DFT results

Bi2TeI (R-3m)
functional: HSE06 + spin-orbit coupling
intrinsic charge-carrier density (ni, 300 K): 5.7e+19 per cm³
intrinsic charge-carrier density (ni, 600 K): 1.1e+20 per cm³
intrinsic charge-carrier density (ni, 900 K): 1.6e+20 per cm³

Cd2GeSiAs4 (I-4)
functional: r2SCAN + spin-orbit coupling
remark: The undoped crystal's own electrons and holes change the coefficient by 10 μV/K or more up to 10¹⁸ per cm³ at 900 K, and the second set's often at heavier doping and lower temperature too. Those values hang on the gap, and on giving electrons and holes the same relaxation time. r2SCAN usually makes a gap too narrow. HSE06 gives these bands a gap of 1.01 eV
intrinsic charge-carrier density (ni, 600 K): 1.3e+16 per cm³
intrinsic charge-carrier density (ni, 900 K): 2.5e+17 per cm³

Yb4Mg3H14 (P-62m)
functional: r2SCAN + spin-orbit coupling
remark: The undoped crystal's own electrons and holes change the coefficient by 10 μV/K or more up to 10¹⁹ per cm³ at 300 K, up to 10²¹ at 600 K and up to 10²¹ at 900 K, and the second set's often at heavier doping and lower temperature too. Those values, of which some even have their sign reversed, hang on the gap, and on giving electrons and holes the same relaxation time. r2SCAN usually makes a gap too narrow. HSE06 gives these bands a gap of 1.83 eV; The holes are so heavy that they may hop rather than move in bands, which the calculation assumes
intrinsic charge-carrier density (ni, 300 K): 5.6e+17 per cm³
intrinsic charge-carrier density (ni, 600 K): 7e+19 per cm³
intrinsic charge-carrier density (ni, 900 K): 4.2e+20 per cm³

β-RuP4 (P-1)
functional: r2SCAN + spin-orbit coupling
remark: The undoped crystal's own electrons and holes change the coefficient by 10 μV/K or more up to 10¹⁸ per cm³ at 900 K, and the second set's often at heavier doping and lower temperature too. Those values hang on the gap, and on giving electrons and holes the same relaxation time. r2SCAN usually makes a gap too narrow. HSE06 gives these bands a gap of 1.92 eV
intrinsic charge-carrier density (ni, 900 K): 8.5e+16 per cm³

NaCd4P3 (R-3m)
functional: r2SCAN + spin-orbit coupling
remark: The undoped crystal's own electrons and holes change the coefficient by 10 μV/K or more up to 10¹⁸ per cm³ at 600 K and up to 10¹⁹ at 900 K, and the second set's often at heavier doping and lower temperature too. Those values, of which some even have their sign reversed, hang on the gap, and on giving electrons and holes the same relaxation time. r2SCAN usually makes a gap too narrow. HSE06 gives these bands a gap of 0.65 eV
intrinsic charge-carrier density (ni, 300 K): 2.1e+15 per cm³
intrinsic charge-carrier density (ni, 600 K): 2.9e+17 per cm³
intrinsic charge-carrier density (ni, 900 K): 2.2e+18 per cm³

MgAs2 (I4122)
functional: HSE06 + spin-orbit coupling
intrinsic charge-carrier density (ni, 900 K): 2.3e+15 per cm³

BaAu2GeSe2S2 (C2)
functional: r2SCAN + spin-orbit coupling
remark: The undoped crystal's own electrons and holes change the coefficient by 10 μV/K or more up to 10¹⁸ per cm³ at 900 K, and the second set's often at heavier doping and lower temperature too. Those values hang on the gap, and on giving electrons and holes the same relaxation time. r2SCAN usually makes a gap too narrow. HSE06 gives these bands a gap of 1.38 eV
intrinsic charge-carrier density (ni, 600 K): 4.6e+15 per cm³
intrinsic charge-carrier density (ni, 900 K): 1.9e+17 per cm³

ThCu2Si2 (I4/mmm)
functional: r2SCAN + spin-orbit coupling
remark: The undoped crystal's own electrons and holes change the coefficient by 10 μV/K or more up to 10²¹ per cm³ at 300 K, up to 10²¹ at 600 K and up to 10²¹ at 900 K, and the second set's often at heavier doping and lower temperature too. Those values, of which some even have their sign reversed, hang on the overlap, and on giving electrons and holes the same relaxation time. r2SCAN can close a real gap
intrinsic charge-carrier density (ni, 300 K): 1.8e+21 per cm³
intrinsic charge-carrier density (ni, 600 K): 1.9e+21 per cm³
intrinsic charge-carrier density (ni, 900 K): 2e+21 per cm³